First-principles data

Calculations on PdPt7Cu4 (space group P-3m1) with DFT (r2SCAN) yield a Pt–Cu nearest-neighbor distance of 2.63 Å and a Pd–Pd nearest-neighbor distance of 2.72 Å. Calculations on Y4Ni3Ge (space group Pmm2) with DFT (r2SCAN) yield a Ni–Ni nearest-neighbor distance of 2.44 Å, a Ni–Ge nearest-neighbor distance of 2.54 Å, an Y–Ni nearest-neighbor distance of 2.86 Å and an Y–Ge nearest-neighbor distance of 2.93 Å. With r²SCAN+rVV10, we obtain for RbCl (rubidium chloride) (space group Pm-3m) a Rb–Cl nearest-neighbor distance of 3.37 Å. With r²SCAN+U+rVV10, we obtain for Cs4VCl6 (space group P4/mnc) a V–Cl nearest-neighbor distance of 2.51 Å and a Cs–Cl nearest-neighbor distance of 3.39 Å. Calculations on HfTi2Ir3 (space group P4/mmm) with DFT (r2SCAN) yield a Ti–Ir nearest-neighbor distance of 2.64 Å and a Hf–Ir nearest-neighbor distance of 2.89 Å. With DFT (r2SCAN), we obtain for Sr2Pt8P (space group Amm2) a Pt–P nearest-neighbor distance of 2.22 Å, a Pt–Pt nearest-neighbor distance of 2.67 Å and a Sr–Pt nearest-neighbor distance of 3.06 Å. With r²SCAN+rVV10, we obtain for half-Heusler CePtBi a Ce–Pt nearest-neighbor distance of 2.96 Å and a Pt–Bi nearest-neighbor distance of 2.96 Å. With DFT (r2SCAN), we obtain for Sr3Cu6Ga5 (space group Immm) a Cu–Ga nearest-neighbor distance of 2.48 Å, a Sr–Ga nearest-neighbor distance of 3.20 Å and a Sr–Cu nearest-neighbor distance of 3.21 Å. Calculations on SrAgAu2Ge (space group Imm2) with DFT (r2SCAN) yield an Au–Ge nearest-neighbor distance of 2.49 Å, an Ag–Ge nearest-neighbor distance of 2.59 Å and a Sr–Au nearest-neighbor distance of 3.40 Å. With r²SCAN+rVV10, we obtain for C17H15NO2 (space group P-1) a C–H nearest-neighbor distance of 1.08 Å, a C–O nearest-neighbor distance of 1.23 Å, a C–C nearest-neighbor distance of 1.35 Å and a C–N nearest-neighbor distance of 1.38 Å. Calculations on BaMg5Si2 (space group Immm) with DFT (r2SCAN) yield a Mg–Si nearest-neighbor distance of 2.71 Å and a Ba–Si nearest-neighbor distance of 3.49 Å. Calculations on Ca3PdAg8 (space group R3m) with DFT (r2SCAN) yield an Ag–Ag nearest-neighbor distance of 2.77 Å, a Ca–Ag nearest-neighbor distance of 3.08 Å and a Pd–Ag nearest-neighbor distance of 3.10 Å.